## tetragonal Y8GaGe5 [I-4]
r2SCAN meta-GGA results
color coordinate L*: 73
CIELAB a*: -1
CIELAB b* (+ yellow, − blue): 7
CIELAB chroma: 7

## triclinic KTlFe2Br8 [P-1]
r2SCAN+U+rVV10 results
minimum Fe–Br interatomic distance: 2.35 Å
minimum K–Br interatomic distance: 3.22 Å
minimum Tl–Br interatomic distance: 3.25 Å

## tetragonal CuAg4In [P4/mmm]
r2SCAN meta-GGA results
⟨q_Bader⟩(Cu): 0.13 e
⟨q_Bader⟩(Ag): -0.09 e
⟨q_Bader⟩(In): 0.22 e

## orthorhombic BaNiZn2 [Cmcm]
r2SCAN meta-GGA results
ε_1 at 633 nm: -6.6
ε″(633 nm): 13

## Y2Rh12Si7 [P-3]
r2SCAN meta-GGA results
ε_1 at 633 nm: -2.7
ε″(633 nm): 24

## monoclinic Cu2ZnSnSe3S [Cm], 119Sn Mössbauer spectrum
r2SCAN meta-GGA results
isomer shift (IS) at the Sn site relative to CaSnO3 or SnO2: 1.85 mm/s
tin quadrupole splitting Δ: -0.17 mm/s
main component V_zz of the EFG tensor at Sn: 1.87 ×10²¹ V/m²
Sn-site field-gradient asymmetry parameter: 0.70

## orthorhombic Ag6Zn5Al [Cmmm]
r2SCAN meta-GGA results
main component V_zz of the EFG tensor at Al: -0.17 ×10²¹ V/m²
Al-site field-gradient asymmetry parameter: 0.67
size of the Al NMR quadrupolar coupling C_Q: 0.605 MHz
highest ν_NQR(Al): 0.169 MHz

## monoclinic Rb2NpO2F4 [C2/m]
r2SCAN+U results
site-resolved magnetic moment (Np): 0.80 μ_B
site-resolved magnetic moment (O): -0.04 μ_B